Calculated properties

2H-AlCuO2, Tl replacing Al, 1 out of 18 | LDA (remark: doubtful: it includes the strain energy of another functional's geometry) | substitution energy: 8.72 eV
IrCuAl2 [Cmme], Pb substituting for Ir, 1 in 8 | LDA (remark: doubtful: it includes the strain energy of another functional's geometry) | substitution energy: 6.76 eV
S2Ta [R-3m], Bi replacing Ta, 1 out of 8 | PET-OMat-S (machine-learned potential) (remark: doubtful: it includes the strain energy of another functional's geometry) | substitution energy: 3.88 eV
Ge2Hf3 [P4/mbm], Au replacing Ge, 1 out of 12 | HSE (remark: doubtful: it includes the strain energy of another functional's geometry) | substitution energy: 1.35 eV
Al3N7Sc4 [Cm], O replacing N (site 4 of 7), 1 out of 21 | r²SCAN (remark: doubtful) | substitution energy: -2.70 eV
Al2As6BGa3 [P3m1], Hg replacing Al (site 1 of 2), 1 out of 6 | rSCAN (remark: doubtful: it includes the strain energy of another functional's geometry) | substitution energy: 2.29 eV
Al2AsBP2 [P3m1], Pb replacing Al (site 4 of 4), 1 out of 16 | MACE-MPA-0 (machine-learned potential) | substitution energy: 2.13 eV
Ag7Al5Y [C2], Ge replacing Al (next to 6 Ag and 4 Al), 1 out of 10 | optB88-vdW (remark: doubtful: it includes the strain energy of another functional's geometry) | substitution energy: 0.59 eV
LaCu2BiO2Te2 [P4mm], Sn substituting for Bi, 1 in 4 | r2SCAN+rVV10 | substitution energy: -0.29 eV
Ge5Si [P31m], In replacing Si, 1 out of 6 | OFR2 (remark: doubtful: it includes the strain energy of another functional's geometry) | substitution energy: 0.52 eV
TaMo [I4/mmm], Ti substituting for Ta (8-fold site), 1 in 16 | PET-OMAD-S (machine-learned potential) | substitution energy: 0.03 eV
Cu4LaSc [Cmmm], Co replacing Cu, 1 out of 16 | r²SCAN | substitution energy: 0.65 eV
In5PAs3Sb [C2], S substituting for As (site 2 of 3), 1 in 9 | r²SCAN | substitution energy: 0.15 eV
PtSe8SnZr2 [P3m1], P replacing Se (site 3 of 8), 1 out of 32 | rVV10 | substitution energy: 1.51 eV
2H-NbS2 [P63/mmc], Se substituting for Nb, 1 in 8 | HSE06+D3(BJ) | substitution energy: 5.03 eV
Cs3F6Rh [R-3], K replacing Cs (site 1 of 2), 1 out of 9 | BLYP (remark: doubtful: it relaxed to a cell whose proportions differ from the given one's by over 8%) | substitution energy: -0.17 eV
MoNb2S8Ta [P-6m2], Sb replacing Ta, 1 out of 4 | PET-OMat-S (machine-learned potential) (remark: doubtful: it includes the strain energy of another functional's geometry) | substitution energy: 4.79 eV
AgGaTe2 [I-42d], Li replacing Ag, 1 out of 8 | GGA-PBEsol | substitution energy: -1.43 eV
In3SbTe6 [P21/m], Sn replacing Sb, 1 out of 4 | LDA | substitution energy: -0.29 eV
AuI4NaO12 [P1], W replacing I (site 2 of 4), 1 out of 8 | optB86b-vdW (remark: doubtful: it includes the strain energy of another functional's geometry) | substitution energy: -4.56 eV
Mg2Pt3Zr [P4/mmm], Sc replacing Zr, 1 out of 4 | MACE-MPA-0 (machine-learned potential) | substitution energy: -0.51 eV
wurtzite AsIn [P63mc], Ti replacing In, 1 out of 18 | r²SCAN (remark: doubtful) | substitution energy: 0.03 eV
Cu3Sn [P63/mmc], Ca substituting for Sn, 1 in 6 | mBEEF (remark: doubtful: it includes the strain energy of another functional's geometry) | substitution energy: 0.33 eV
Co3IrMoNi3 [P-4m2], Pt replacing Ni (next to 4 Co, 4 Ir and 4 Ni), 1 out of 12 | GGA-PBEsol | substitution energy: -0.01 eV